Calculated properties

[PBEsol] rhombohedral Sc₂In₂Al₃N₇ (R3m), (0001)-plane biaxial strain: -1.5%: lattice constant a = 3.032 Å, c lattice constant = 53.33 Å, ρ = 5.848 g/cm3, ⟨dNN⟩ = 2.132 Å, shortest Al–neighbor distance in the first coordination shell = 2.067 Å, distance from Al to its farthest first-shell neighbor = 2.101 Å